We ran r2SCAN on an arsenic dopant on a selenium site (site 3 of 3) in Zr₂TiSe₃Te₃ (space group P3m1) (1-in-12 replacement) (remark: doubtful: the average over energy may be far from the value at the Fermi level itself, and can even change the other way) and found that its density of states within about 0.4 eV of the Fermi energy is 0.253 states/eV per atom.

When the (101) surface plane of La₂PdGa₁₀ (space group I4/mmm) (4.3 Å slab) is calculated with PBEsol, the calculated energy band gap is 0.00 eV.

We ran rVV10 on an isolated sheet of CaPS₃ (space group R-3) (thickness 1 layer) and found that its formation energy is -1.09 eV atom⁻¹.

When AgGaSn₂ (space group P4/mmm) is calculated with r2SCAN, the density of states within about 0.4 eV of the Fermi energy is 0.373 states/eV per atom.

We ran r2SCAN on neutral antisite titanium on the silicon sublattice in TiSiC₂ (space group P-4m2) (32-atom supercell) and found that its average outward movement of the atoms coordinating the defect site is 0.105 Å and its maximum change in position of a host atom is 0.114 Å.

When the (100) surface plane of Zn₄STe₃ (space group I-42m) (14.7 Å slab) is calculated with r2SCAN, the CBM depth below vacuum is 3.57 eV.

When Ga₄BiSb₃ (space group P-43m) is calculated with PBEsol, the density of states within about 0.4 eV of the Fermi energy is 0.062 states/eV per atom and the ΔH_mix relative to GaSb (F-43m) and GaBi (F-43m) is 5.347 meV atom⁻¹.

When the (11-20) surface plane of Mg₂Au₄AgAl (space group R-3m) (9.1 Å slab) is calculated with r2SCAN, the E_vac − EF is 4.38 eV.